Task: estimate the HSE result for ScNbO4 (I-4m2).
Answer: mean atomic volume 13.1 Å³ per atom

Q: What does r²SCAN+rVV10 give for orthorhombic zinc silicon nitride (#33)?
A: The mean atomic volume is 10.2 Å³ per atom.

Task: estimate the r²SCAN+U result for RuCoSr2O6 (#36).
Answer: maximum magnetic moment on an individual atom 1.49 μ_B, spontaneous magnetization 0.00 T and FM stabilisation energy against the most favourable competing order -11 meV per magnetic atom

Q: What does r²SCAN+rVV10 give for AlPtCsO4 (#59)?
A: The formation enthalpy is -1.94 eV atom⁻¹.

Q: What does r²SCAN+rVV10 give for HgTl2O2 (#12)?
A: The formation energy with respect to competing phases is 33 meV atom⁻¹.

Q: What does GGA-PBE give for rubidium hexafluoronickelate(IV) (#225)?
A: The theoretical minimum direct band gap is 1.80 eV.

Task: estimate the GGA-PBE result for Eu2Ni3Si5 (Ibam).
Answer: mean atomic volume 15.7 Å³ per atom

Q: What does diffusion Monte Carlo on cohesion (with LDA's fixed nodes) give for ordered Cs1.5Li1.5As (#166)?
A: The atomisation energy per atom calculated with diffusion QMC is 2.22 eV atom⁻¹.

Q: What does GGA-PBE give for Os3UB2 (#191)?
A: The total magnetic moment per atom is 0.00 μ_B/atom.

Task: estimate the r²SCAN+rVV10 result for Re2MoRbAs3 (#11).
Answer: total magnetic moment per atom 0.00 μ_B/atom

Task: estimate the r²SCAN+rVV10 result for WBaO3Br2 (#44).
Answer: total magnetic moment per atom 0.00 μ_B/atom

Q: What does r²SCAN+U give for MnCuTl2Cl6 (#128)?
A: The maximum magnetic moment on an individual atom is 4.33 μ_B, the spontaneous magnetization is 0.19 T and the FM stabilisation energy against the most favourable competing order is 2 meV per magnetic atom.

Task: estimate the r²SCAN result for Eu2CaTe3 (#182).
Answer: formation enthalpy -1.89 eV atom⁻¹

Q: What does r²SCAN give for K3SrFeO3 (Cmcm)?
A: The mean atomic volume is 20.6 Å³ per atom.

Task: estimate the GGA-PBE result for Rh3Nb5 (#115).
Answer: ρ 9.65 g/cm³, formation energy with respect to competing phases 37 meV atom⁻¹, cohesive energy per atom 6.83 eV atom⁻¹ and total density of states (TDOS) at EF 1.19 per eV per atom

Q: What does GGA-PBE give for BePd3La (#221)?
A: The total magnetic moment per atom is 0.00 μ_B/atom.